crystal & symmetry & system & theory & remark & result \\
\hline
Sc$_2$AuGa$_3$ (11-20) & P3m1 & 4.3 Å thick film & r2SCAN+SOC & doubtful & DOS within ~0.2 eV of E$_F$ 0.729 states/eV per atom \\
FePt$_2$ & - & (10-10)-oriented film, ~13 Å thick & HISS & - & DOS within ~0.2 eV of E$_F$ 0.360 states/eV per atom; spin polarization P close to the Fermi level -41.50 %; maximum spin magnetic moment on a single atom 3.737 Bohr magnetons \\
Sc$_6$NiZn$_5$ (010) & Cmmm & 6.9 Å thick film & r²SCAN & - & DOS within ~0.2 eV of E$_F$ 1.030 states/eV per atom \\
L21 NbCo$_2$Al (110) & - & 4.2 Å thick film & r²SCAN & - & DOS within ~0.2 eV of E$_F$ 0.821 states/eV per atom; spin polarization P close to the Fermi level 2.09 %; maximum spin magnetic moment on a single atom 0.739 Bohr magnetons \\
RuIr (110) & I4$_1$/amd & 5.4 Å thick film & MS-PBEl & - & DOS within ~0.2 eV of E$_F$ 1.160 states/eV per atom \\
Fe2Si & P4/mmm & - & BEEF-vdW & - & DOS within ~0.2 eV of E$_F$ 0.648 states/eV per atom; spin polarization P close to the Fermi level 34.08 %; maximum spin magnetic moment on a single atom 2.636 Bohr magnetons \\
Sr3AgIn & Cmcm & (001) surface, 11.3 Å film & r2SCAN+D3(BJ)-ATM & doubtful & DOS within ~0.2 eV of E$_F$ 0.915 states/eV per atom \\
Pt$_2$Pd$_4$In (110) & C2/m & 10.7 Å thick film & mBEEF & - & DOS within ~0.2 eV of E$_F$ 1.113 states/eV per atom \\
Ir$_6$Al$_2$B (111) & Fm-3m & 4.5 Å thick film & vdW-DF-cx & - & DOS within ~0.2 eV of E$_F$ 0.997 states/eV per atom \\
Ca$_2$In$_2$Bi$_3$ & - & (001)-oriented film, approximately 10 Å in thickness, {0001}-oriented in the parent hexagonal frame, thallium in place of the outermost indium & r²SCAN & - & DOS within ~0.2 eV of E$_F$ 0.363 states/eV per atom \\
Ti$_2$TaMo$_3$ & - & (110)-oriented film, approx. thickness 9 Å, Zr instead of the outermost Ti & PBEsol & - & DOS within ~0.2 eV of E$_F$ 1.043 states/eV per atom \\
Zr3Sn & Pm-3m & (111) surface, 12.7 Å film & r²SCAN & - & DOS within ~0.2 eV of E$_F$ 1.087 states/eV per atom \\
ZrAuIn (10-10) & P-62m & 6.2 Å thick film & PBEsol & - & DOS within ~0.2 eV of E$_F$ 1.040 states/eV per atom \\
Ag$_2$In$_2$Sn (101) & P4/mbm & 9.1 Å thick film & MVS & doubtful & DOS within ~0.2 eV of E$_F$ 0.352 states/eV per atom \\
MoVC$_2$ (10-10) & P-3m1 & 12.4 Å thick film & r2SCAN+D3(BJ)-ATM & - & DOS within ~0.2 eV of E$_F$ 0.649 states/eV per atom \\
Sc$_3$Ir$_2$Cu (100) & Cmmm & 9.1 Å thick film & r2SCAN+SOC & - & DOS within ~0.2 eV of E$_F$ 0.544 states/eV per atom \\
CoCu$_5$Al$_4$ (010) & C2/m & 7.9 Å thick film & BEEF-vdW & - & DOS within ~0.2 eV of E$_F$ 0.519 states/eV per atom; maximum spin magnetic moment on a single atom 1.521 Bohr magnetons \\
YMn2Si2 & I4/mmm & (100) surface, 7.7 Å film & HSE06 & - & DOS within ~0.2 eV of E$_F$ 0.384 states/eV per atom; spin polarization P close to the Fermi level 21.72 %; maximum spin magnetic moment on a single atom 3.787 Bohr magnetons \\
Zr$_4$CN$_3$ & P-3m1 & - & HSE06 & - & DOS within ~0.2 eV of E$_F$ 0.218 states/eV per atom \\
MgSc3In & Cmcm & (010) surface, 10.3 Å film & r²SCAN & - & DOS within ~0.2 eV of E$_F$ 1.290 states/eV per atom \\
TiCo$_3$ (0001) & P6$_3$/mmc & 10.3 Å thick film & r²SCAN & doubtful & DOS within ~0.2 eV of E$_F$ 0.821 states/eV per atom; spin polarization P close to the Fermi level -72.51 %; maximum spin magnetic moment on a single atom 1.579 Bohr magnetons \\
ScV$_2$ (110) & I4/mmm & 4.5 Å thick film & HSE06 & - & DOS within ~0.2 eV of E$_F$ 1.162 states/eV per atom \\
Ba2Pd6GaAs & R-3m & (10-10) surface, 7.6 Å film & r²SCAN & - & DOS within ~0.2 eV of E$_F$ 0.216 states/eV per atom \\
VMo$_{11}$ (001) & Immm & 13.2 Å thick film & HSE06 & - & DOS within ~0.2 eV of E$_F$ 0.509 states/eV per atom \\
Zr2CoGe & P21/m & (100) surface, 10.1 Å film & HISS & - & DOS within ~0.2 eV of E$_F$ 0.475 states/eV per atom \\
CaPdBi & - & (110)-oriented film, approx. thickness 7 Å, La instead of the outermost Ca & PBEsol & - & DOS within ~0.2 eV of E$_F$ 0.701 states/eV per atom \\
TiTa$_2$Mo$_6$ & P-31m & - & HSE06 & - & DOS within ~0.2 eV of E$_F$ 0.539 states/eV per atom \\
Mg$_5$Rh$_6$Cu (001) & Immm & 13.0 Å thick film & PBEsol & - & DOS within ~0.2 eV of E$_F$ 1.140 states/eV per atom \\
V$_2$MoS$_6$ & C2/m & 2D form, N = 2 layers & rVV10 & doubtful & DOS within ~0.2 eV of E$_F$ 0.418 states/eV per atom \\
Sc4RhInGa2 & R-3m & - & r²SCAN & - & DOS within ~0.2 eV of E$_F$ 0.450 states/eV per atom \\
Pt$_5$Al (010) & Cmmm & 17.5 Å thick film & HSE06 & - & DOS within ~0.2 eV of E$_F$ 0.532 states/eV per atom \\
NbWTe4 & Cm & sheet, 2 layers & rev-vdW-DF2 & - & DOS within ~0.2 eV of E$_F$ 0.591 states/eV per atom \\